Simulation summary

[PBEsol ΔSCF on r²SCAN+rVV10 geometries] pristine rhodium (111) substrate, surface Rh atom (bonded to 9 Rh, and to Mo of the adsorbate; level with the adsorbate-free surface's top heavy atom) beside intact adsorbed MoOCl4, surface concentration Γ = 1.01 nm⁻² (remark: its lab check passed, but had no case like this; at best metastable, as a reacted form is lower): binding energy of the Rh 3d5/2 photoemission line (zero at the Fermi level, calibrated using one measured line) = 306.60 eV, XPS chemical shift of Rh 3d5/2 from the substrate component = -0.62 eV